crystal; case; method; remark; ¹¹⁵In quadrupole coupling C_Q (eQV_zz/h) [MHz]; EFG asymmetry parameter η
InGaZnO4 (amorphous, low density, 5.53 g/cm³); In atom (bonded to 5 O at 2.04 to 2.24 Å), pristine, quenched model 4; DFT (r2SCAN); "such values missed their lab check, which had only other elements; a learned potential made the glass; the sign means little, as η is near 1"; -381; 0.99